Simulation summary

Compound; Symmetry; Case; Functional; Result
α-quartz GeO2; P3121; N on O's site next to Y on Ge's site, charge 0, spin 1, about C1 symmetry; HSE06; "sum of Ge atomic spin populations 0.01 electrons; sum of N atomic spin populations 1.87 electrons; sum of O atomic spin populations 0.13 electrons; sum of Y atomic spin populations 0.00 electrons"
Ge (germanium); -; vanadium at an interstitial site, q = +2, S = 3/2, near-Td symmetry, experimental lattice parameters; r2SCAN on HSE06 geometries; "sum of Ge atomic spin populations 0.47 electrons; sum of V atomic spin populations 2.54 electrons"